First-principles data

compound; case; method; remark; result
amorphous SiO2 with 4.1×10¹⁴ OH/cm²; "bis(cyclopentadienyl)dihydridomolybdenum adsorbed on a full inhibitor layer of acetic acid (bound by AcOH + OH* → C2H3O2* + H2O; 3.4 per nm²), slab cell with a surface area of 1.45 nm²"; r²SCAN+rVV10; "one patch of a glass that a learned potential made; the slab has a lower form"; "closest approach of the molecule's H to any inhibitor O atom 2.52 Å; height of the precursor's Mo relative to the undisturbed layer's topmost non-H atom 0.7 Å; net Bader charge of the adsorbed molecule 0.02 e"
bare (111) face of copper; "dicarbonyl(cyclopentadienyl)cobalt adsorbed on a full inhibitor layer of acetic acid (bound by AcOH → C2H3O2* + ½ H2; 6.7 per nm²), less one molecule per cell,, slab cell with a surface area of 1.48 nm²"; r²SCAN+rVV10; -; "closest approach of the molecule's H to any inhibitor O atom 2.40 Å; height of the precursor's Co relative to the undisturbed layer's topmost non-H atom 2.1 Å; net Bader charge of the adsorbed molecule 0.00 e"